DFT results

When an O atom (bonded to 2 In and 1 Zn; 3.64 Å from the defect) at an O vacancy (charge 0; the missing O was bonded to 1 In and 2 Zn; nearest metals Zn at 1.6 Å, In at 1.8 Å, Zn at 2.1 Å, Zn at 3.8 Å and In at 4.0 Å) in amorphous InGaZnO4 of low density (5.24 g/cm³) is calculated with LAK on r²SCAN geometries (remark: such values missed their lab check; a learned potential made the glass), the nuclear quadrupole coupling constant C_Q of ¹⁷O is 2.07 MHz.